Calculated properties

Ge2PbSSe2 (Imm2) | WC | median energy of the optical transitions 2.429 eV
cadmium aluminum fluoride (CdAlF5) (Immm) | PBEsol | median energy of the optical transitions 14.31 eV
beta-Mg2P2O7 (C2/m) | HSE06+BSE | median energy of the optical transitions 12.00 eV
AgCuIn2S4 (I-42m), +1.12% shear strain between [001] and [110] | r2SCAN | median energy of the optical transitions 4.561 eV | energy relative to the unstrained cell 0.265 meV/atom | shear stress 0.328 GPa
IO6ScSn (P312) | HSE06+BSE | median energy of the optical transitions 5.741 eV
Ba3Ga3Si2SbO14 (P321) | LAK | median energy of the optical transitions 11.48 eV